Computed values

ScPdSi in P31m / r2SCAN+SOC / density of states within about 0.4 eV of the Fermi level: 0.494 states/eV per atom
Ti2TaW3N6 in Pmm2 / r2SCAN / density of states within about 0.4 eV of the Fermi level: 0.206 states/eV per atom
Sc6GeS5 in C2/m, Se substituting for S (site 3 of 3), 1 in 20 / PBEsol / density of states within about 0.4 eV of the Fermi level: 0.438 states/eV per atom
Co2CuAl3 in P4/mmm, Mn_Cu defect, on 1 of 4 sublattice sites / PBEsol / density of states within about 0.4 eV of the Fermi level: 0.487 states/eV per atom
In2NAs in Pmc21, neutral In vacancy (site 2 of 2), 32-atom cell / PBEsol / density of states within about 0.4 eV of the Fermi level: 0.231 states/eV per atom
V2Mn3CoSi2 in R3m, Pt_Co defect, on 1 of 4 sublattice sites / mBEEF / density of states within about 0.4 eV of the Fermi level: 0.508 states/eV per atom
Cu6Zn6In in C2/m, neutral V_Zn defect (site 3 of 3), 26-site supercell / HSE06 / density of states within about 0.4 eV of the Fermi level: 0.222 states/eV per atom
BaRhF6 in R-3m, O substituting for F, 16.7% O / PBEsol / density of states within about 0.4 eV of the Fermi level: 0.131 states/eV per atom / spin polarisation near the Fermi level: -18.17 % / net spin moment of the cell: 2 μB / largest spin moment on one atom: 0.769 μB
Mo3VTe2Se6 in Pm / LDA / density of states within about 0.4 eV of the Fermi level: 0.410 states/eV per atom
FePd7 in Fmmm / r2SCAN / density of states within about 0.4 eV of the Fermi level: 0.874 states/eV per atom / spin polarisation near the Fermi level: -33.92 % / largest spin moment on one atom: 3.599 μB
CoPt9Cu2 in P4/mmm, neutral V_Pt defect (site 3 of 4), 48-site supercell / PBEsol / density of states within about 0.4 eV of the Fermi level: 1.038 states/eV per atom / spin polarisation near the Fermi level: -20.30 % / net spin moment of the cell: 10.67 μB / largest spin moment on one atom: 1.975 μB
Sc3Pd7 in P-1, Cd_Pd defect (site 4 of 4), on 1 of 21 sublattice sites / BLYP / density of states within about 0.4 eV of the Fermi level: 0.316 states/eV per atom
TiTa5Al2C4 in P-3m1, substitutional vanadium impurity at the Ta site (site 2 of 3), on 1 of 20 sublattice sites / r2SCAN+SOC / density of states within about 0.4 eV of the Fermi level: 0.253 states/eV per atom
ZrTi4Co in P4/mmm, Hf substituting for Zr, 1 in 4 / PBEsol / density of states within about 0.4 eV of the Fermi level: 1.166 states/eV per atom / spin polarisation near the Fermi level: -0.44 % / net spin moment of the cell: 0.788 μB / largest spin moment on one atom: 0.320 μB
Ti3Zn2Ga in C2/m, Si substituting for Ga, 1 in 6 / r2SCAN / density of states within about 0.4 eV of the Fermi level: 0.823 states/eV per atom
SnPt4Se10 in P-3m1, S_Se defect (site 5 of 5), 10% S-doped / GFN1-xTB (tight binding) / density of states within about 0.4 eV of the Fermi level: 0.450 states/eV per atom